When (cyclopentadienyl)tris(dimethylamido)hafnium adsorbed on a full inhibitor layer of pivalic acid (bound by tBuCOOH → C5H9O2* + ½ H2; 3.8 per nm²), less one molecule per cell, on bare Ru(0001) surface (1.57 nm² surface unit cell) is calculated with optB88-vdW//r²SCAN+rVV10 (remark: not checked against measurements), the adsorption energy for molecular (undissociated) adsorption, negative if favourable is -0.95 eV.

We ran r2SCAN meta-GGA on a Ga atom (bonded to 5 O and 1 H; to 5 O without the defect; 1.97 Å from the defect) at interstitial H (charge -1; as H on metal; nearest metals Ga at 1.6 Å, Ga at 2.0 Å, Zn at 2.6 Å, Zn at 3.1 Å and In at 3.3 Å) in amorphous In-Ga-Zn oxide (In:Ga:Zn = 2:1:3) (remark: such values missed their lab check; a learned potential made the glass; usually not the lowest form at this charge) and found that its C_Q(⁷¹Ga) is 19.1 MHz and its EFG tensor asymmetry is 0.26.

When an O atom (bonded to 4 In at 2.10 to 2.43 Å) in amorphous InGaO_x (In/Ga = 2/1) (melt-quench model no. 1, without defects) is calculated with r2SCAN meta-GGA (remark: such values missed their lab check; a learned potential made the glass), the NQCC C_Q for ¹⁷O is 2.55 MHz and the EFG tensor asymmetry is 0.51.

When bis(diethylamino)silane adsorbed on a-SiO2 (4.1 OH/nm²) (cell footprint 1.45 nm², gas pressure set to 10 Pa) is calculated with transition-state theory on ωB97M-V//r²SCAN+rVV10 (remark: not checked against measurements; one patch of a glass that a learned potential made; the reference surface relaxed to a lower form; the slab has a lower form), the log10(equilibrium coverage) of the molecularly adsorbed species at 250 °C, as a fraction of sites and with reactions neglected is -5.0.